First-principles data

Compound; Symmetry; System; Theory; Remark; Result
GaInN2; Pmc21, #26; -; DFT (PBEsol); -; conduction-band effective mass 0.07 m₀
AlIn2PAs2; P3m1, #156; at 1.5 GPa; MS1; -; m_h* (harmonic average over directions) 0.166 m₀
Al6GaP7; R3m, #160; -; DFT (PBEsol); -; conduction-band effective mass 0.33 m₀
HCoOCl; P63mc, #186; spins parallel; PBEsol+SOC; -; "maximum local spin moment 2.554 μ_B; magnitude of the largest atomic orbital magnetic moment 0.150 μ_B"
CoZnTe2; P-4m2, #115; -; DFT-LDA; doubtful: it relaxed to a cell whose proportions differ from the given one's by over 8%; "DOS within ~0.4 eV of E_F 0.977 states/eV per atom; maximum local spin moment 0.000 μ_B"
Fe2AsTe; P63/mmc, #194; -; DFT (PBEsol); -; volume 15.0 Å^3/atom
rutile-type silicon dioxide; -; -; BKS (force field); -; total energy with respect to the Pa-3 structure -468.4 meV/atom
InCu4Ca; F-43m, #216; +2% biaxial strain in the (110) plane; DFT (PBEsol); -; "DOS within ~0.2 eV of E_F 0.462 states/eV per atom; strain energy 6.069 meV/atom; ⟨σ_∥⟩ (tension positive) 3.278 GPa"
PtCoTi6; I4/mmm, #139; +2% biaxial strain in the (001) plane; r2SCAN+SOC; -; calculated energy gap 0.00 eV
ZrY3As4; Cmmm, #65; -; DFT (PBEsol); -; formation energy -1.49 eV/atom
Mn6S4SeTe; Cm, #8; -; r2SCAN meta-GGA; not the ground state; volume 24.5 Å^3/atom
PdCo; R-3m, #166; -; DFT-LDA; -; orbital moment of the most magnetic element 0.117 μ_B